First-principles data

## diamond-cubic Ge in Fd-3m, B on Ge's site next to Bi on Ge's site, in its lowest form at each charge
HSE06 results
minimum principal component of the elastic dipole tensor for q = 0 (positive = expansive): -3.7 eV
intermediate principal elastic dipole component, charge 0 (sign convention: positive = expansive): -3.7 eV
highest principal component of the elastic dipole tensor, P_max (charge state 0, positive for expansion of the host): -1.6 eV

## alpha-quartz germanium dioxide, complex of a substitutional fluorine impurity at the oxygen site and a substitutional fluorine impurity at the oxygen site, lowest-energy configuration for each charge state
r²SCAN results
remark: the pair may not be bound; not checked against measurements
lowest principal value of the elastic dipole tensor for q = -2, E_F = E_VBM (positive = expansive): -7.2 eV
P_2 (principal elastic dipole components ordered P_1 ≤ P_2 ≤ P_3, positive = expansive), q = -2, E_F = E_VBM: 2.0 eV
largest principal value of the elastic dipole tensor in charge state -2 with the Fermi level at the VBM (positive for lattice expansion): 3.0 eV

## hexagonal lanthanum oxide in P-3m1, complex of a substitutional nitrogen impurity at the oxygen site and a substitutional silicon impurity at the lanthanum site, lowest-energy configuration for each charge state
r²SCAN results
remark: not checked against measurements
minimum principal component of the elastic dipole tensor for q = 0 (positive = expansive): -10.3 eV
intermediate principal elastic dipole component, charge 0 (sign convention: positive = expansive): -9.6 eV
highest principal component of the elastic dipole tensor, P_max (charge state 0, positive for expansion of the host): 2.2 eV

## polar orthorhombic hafnium oxide in Pca21, complex of a substitutional yttrium impurity at the hafnium site and the hydrogen interstitial, lowest-energy configuration for each charge state
HSE06 results
remark: the supercell may bias an open shell's anisotropy; not checked against measurements
lowest principal value of the elastic dipole tensor for q = +1, E_F = E_VBM (positive = expansive): 8.5 eV
P_2 (principal elastic dipole components ordered P_1 ≤ P_2 ≤ P_3, positive = expansive), q = +1, E_F = E_VBM: 13.9 eV
largest principal value of the elastic dipole tensor in charge state +1 with the Fermi level at the VBM (positive for lattice expansion): 14.7 eV

## zircon-type ZrSiO4, complex of a substitutional carbon impurity at the oxygen site and a vacant oxygen site, at the global minimum of its migration energy profile
PBEsol results
remark: not checked against measurements
lowest principal value of the elastic dipole tensor for q = -2, E_F = E_VBM (positive = expansive): 5.9 eV
P_2 (principal elastic dipole components ordered P_1 ≤ P_2 ≤ P_3, positive = expansive), q = -2, E_F = E_VBM: 6.4 eV
largest principal value of the elastic dipole tensor in charge state -2 with the Fermi level at the VBM (positive for lattice expansion): 8.7 eV

## rhombohedral lanthanum aluminate, substitutional strontium impurity at the lanthanum site, lowest-energy configuration for each charge state
DD-r2SCAN results
remark: rough, as the host's stress is far from linear; the supercell may bias an open shell's anisotropy; not checked against measurements
lowest principal value of the elastic dipole tensor for q = +1, E_F = E_VBM (positive = expansive): -1.5 eV
P_2 (principal elastic dipole components ordered P_1 ≤ P_2 ≤ P_3, positive = expansive), q = +1, E_F = E_VBM: 2.8 eV
largest principal value of the elastic dipole tensor in charge state +1 with the Fermi level at the VBM (positive for lattice expansion): 5.3 eV

## zinc-blende ZnSe in F-43m, interstitial Se, in its lowest form at each charge
DD-r2SCAN results
remark: not checked against measurements
lowest principal value of the elastic dipole tensor for q = +1, E_F = E_VBM (positive = expansive): 10.7 eV
P_2 (principal elastic dipole components ordered P_1 ≤ P_2 ≤ P_3, positive = expansive), q = +1, E_F = E_VBM: 14.4 eV
largest principal value of the elastic dipole tensor in charge state +1 with the Fermi level at the VBM (positive for lattice expansion): 16.0 eV

## m-zirconia, complex of a substitutional tantalum impurity at the zirconium site and a substitutional yttrium impurity at the zirconium site, lowest-energy configuration for each charge state
DD-r2SCAN results
remark: the supercell may bias an open shell's anisotropy; not checked against measurements
lowest principal value of the elastic dipole tensor for q = -1, E_F = E_VBM (positive = expansive): 3.1 eV
P_2 (principal elastic dipole components ordered P_1 ≤ P_2 ≤ P_3, positive = expansive), q = -1, E_F = E_VBM: 4.4 eV
largest principal value of the elastic dipole tensor in charge state -1 with the Fermi level at the VBM (positive for lattice expansion): 8.4 eV

## cubic calcium fluoride (CaF2) in Fm-3m, complex of a substitutional gallium impurity at the calcium site and a vacant calcium site, at the global minimum of its migration energy profile
r²SCAN results
remark: a rival form or path lies close; not checked against measurements
lowest principal value of the elastic dipole tensor for q = -1, E_F = E_VBM (positive = expansive): 3.1 eV
P_2 (principal elastic dipole components ordered P_1 ≤ P_2 ≤ P_3, positive = expansive), q = -1, E_F = E_VBM: 3.9 eV
largest principal value of the elastic dipole tensor in charge state -1 with the Fermi level at the VBM (positive for lattice expansion): 6.5 eV

## zinc-blende GaAs in F-43m, Se on As's site next to a vacancy of Ga, in its lowest form at each charge
DD-r2SCAN results
lowest principal value of the elastic dipole tensor for q = -1, E_F = E_VBM (positive = expansive): -9.3 eV
P_2 (principal elastic dipole components ordered P_1 ≤ P_2 ≤ P_3, positive = expansive), q = -1, E_F = E_VBM: -3.7 eV
largest principal value of the elastic dipole tensor in charge state -1 with the Fermi level at the VBM (positive for lattice expansion): -2.4 eV

## c-boron nitride, complex of a substitutional silicon impurity at the boron site and a vacant nitrogen site, lowest-energy configuration for each charge state
r²SCAN results
remark: not checked against measurements
lowest principal value of the elastic dipole tensor for q = +2, E_F = E_VBM (positive = expansive): 2.5 eV
P_2 (principal elastic dipole components ordered P_1 ≤ P_2 ≤ P_3, positive = expansive), q = +2, E_F = E_VBM: 17.5 eV
largest principal value of the elastic dipole tensor in charge state +2 with the Fermi level at the VBM (positive for lattice expansion): 17.5 eV

## zinc-blende GaP in F-43m, Ru on Ga's site, in its lowest form at each charge
r²SCAN results
remark: the spin is unsure; not checked against measurements
lowest principal value of the elastic dipole tensor for q = -1, E_F = E_VBM (positive = expansive): -6.1 eV
P_2 (principal elastic dipole components ordered P_1 ≤ P_2 ≤ P_3, positive = expansive), q = -1, E_F = E_VBM: 0.2 eV
largest principal value of the elastic dipole tensor in charge state -1 with the Fermi level at the VBM (positive for lattice expansion): 0.2 eV

## body-centered cubic tantalum, silver–vacancy pair, at the global minimum of its migration energy profile
r²SCAN results
remark: the same calculation in PBEsol missed its lab check
lowest eigenvalue of the elastic dipole tensor (positive for lattice expansion): -12.1 eV
intermediate eigenvalue of the elastic dipole tensor (positive for lattice expansion): -12.1 eV
largest eigenvalue of the defect force-dipole tensor (positive when the defect expands the lattice): -10.9 eV

## wurtzite GaN in P63mc, Cd on Ga's site next to Mg on Ga's site, in its lowest form at each charge
r²SCAN results
remark: not checked against measurements
minimum principal component of the elastic dipole tensor for q = 0 (positive = expansive): 10.3 eV
intermediate principal elastic dipole component, charge 0 (sign convention: positive = expansive): 12.7 eV
highest principal component of the elastic dipole tensor, P_max (charge state 0, positive for expansion of the host): 17.5 eV

## cubic scandium oxide in Ia-3, complex of a substitutional nitrogen impurity at the oxygen site and the hydrogen interstitial, lowest-energy configuration for each charge state
DD-r2SCAN results
remark: the pair may not be bound; not checked against measurements
lowest principal value of the elastic dipole tensor for q = -2, E_F = E_VBM (positive = expansive): 6.4 eV
P_2 (principal elastic dipole components ordered P_1 ≤ P_2 ≤ P_3, positive = expansive), q = -2, E_F = E_VBM: 9.5 eV
largest principal value of the elastic dipole tensor in charge state -2 with the Fermi level at the VBM (positive for lattice expansion): 10.9 eV

## wurtzite aluminum nitride in P63mc, complex of a substitutional scandium impurity at the aluminum site and a vacant nitrogen site, lowest-energy configuration for each charge state
DD-r2SCAN results
remark: not checked against measurements
minimum principal component of the elastic dipole tensor for q = 0 (positive = expansive): 1.0 eV
intermediate principal elastic dipole component, charge 0 (sign convention: positive = expansive): 7.0 eV
highest principal component of the elastic dipole tensor, P_max (charge state 0, positive for expansion of the host): 12.7 eV

## zinc-blende GaSb in F-43m, vacancy of Ga next to a vacancy of Sb, in its lowest form at each charge
HSE06 results
remark: not checked against measurements
minimum principal component of the elastic dipole tensor for q = 0 (positive = expansive): -2.2 eV
intermediate principal elastic dipole component, charge 0 (sign convention: positive = expansive): 1.4 eV
highest principal component of the elastic dipole tensor, P_max (charge state 0, positive for expansion of the host): 1.4 eV

## monoclinic gallium oxide, complex of a substitutional magnesium impurity at the gallium site and a substitutional sulfur impurity at the oxygen site, lowest-energy configuration for each charge state
HSE06 results
remark: not checked against measurements
lowest principal value of the elastic dipole tensor for q = +1, E_F = E_VBM (positive = expansive): 5.9 eV
P_2 (principal elastic dipole components ordered P_1 ≤ P_2 ≤ P_3, positive = expansive), q = +1, E_F = E_VBM: 17.5 eV
largest principal value of the elastic dipole tensor in charge state +1 with the Fermi level at the VBM (positive for lattice expansion): 21.5 eV

## 4H-silicon carbide, complex of a substitutional chlorine impurity at the carbon site and a vacant silicon site, lowest-energy configuration for each charge state
DD-r2SCAN results
remark: the spin is unsure; not checked against measurements
lowest principal value of the elastic dipole tensor for q = +1, E_F = E_VBM (positive = expansive): 8.6 eV
P_2 (principal elastic dipole components ordered P_1 ≤ P_2 ≤ P_3, positive = expansive), q = +1, E_F = E_VBM: 11.0 eV
largest principal value of the elastic dipole tensor in charge state +1 with the Fermi level at the VBM (positive for lattice expansion): 13.9 eV

## diamond cubic silicon, complex of a substitutional antimony impurity and the chlorine interstitial, lowest-energy configuration for each charge state
HSE06 results
minimum principal component of the elastic dipole tensor for q = 0 (positive = expansive): 11.4 eV
intermediate principal elastic dipole component, charge 0 (sign convention: positive = expansive): 12.7 eV
highest principal component of the elastic dipole tensor, P_max (charge state 0, positive for expansion of the host): 29.3 eV

## zinc-blende indium phosphide in F-43m, complex of a substitutional beryllium impurity at the indium site and a substitutional tin impurity at the indium site, lowest-energy configuration for each charge state
HSE06 results
minimum principal component of the elastic dipole tensor for q = 0 (positive = expansive): -11.1 eV
intermediate principal elastic dipole component, charge 0 (sign convention: positive = expansive): -11.0 eV
highest principal component of the elastic dipole tensor, P_max (charge state 0, positive for expansion of the host): -10.6 eV

## α-Al2O3 in R-3c, C on Al's site next to La on Al's site, in its lowest form at each charge
DD-r2SCAN results
remark: the supercell may bias an open shell's anisotropy; not checked against measurements
lowest principal value of the elastic dipole tensor for q = +2, E_F = E_VBM (positive = expansive): 19.1 eV
P_2 (principal elastic dipole components ordered P_1 ≤ P_2 ≤ P_3, positive = expansive), q = +2, E_F = E_VBM: 30.7 eV
largest principal value of the elastic dipole tensor in charge state +2 with the Fermi level at the VBM (positive for lattice expansion): 47.4 eV

## α-quartz silica, complex of a substitutional carbon impurity at the silicon site and a substitutional magnesium impurity at the silicon site, lowest-energy configuration for each charge state
HSE06 results
remark: the supercell may bias an open shell's anisotropy; not checked against measurements
lowest principal value of the elastic dipole tensor for q = -1, E_F = E_VBM (positive = expansive): -3.3 eV
P_2 (principal elastic dipole components ordered P_1 ≤ P_2 ≤ P_3, positive = expansive), q = -1, E_F = E_VBM: 2.6 eV
largest principal value of the elastic dipole tensor in charge state -1 with the Fermi level at the VBM (positive for lattice expansion): 9.5 eV

## zinc-blende cadmium telluride in F-43m, complex of a substitutional chlorine impurity at the tellurium site and a vacant cadmium site, lowest-energy configuration for each charge state
HSE06 results
remark: not checked against measurements
lowest principal value of the elastic dipole tensor for q = -1, E_F = E_VBM (positive = expansive): -7.7 eV
P_2 (principal elastic dipole components ordered P_1 ≤ P_2 ≤ P_3, positive = expansive), q = -1, E_F = E_VBM: -7.7 eV
largest principal value of the elastic dipole tensor in charge state -1 with the Fermi level at the VBM (positive for lattice expansion): -5.3 eV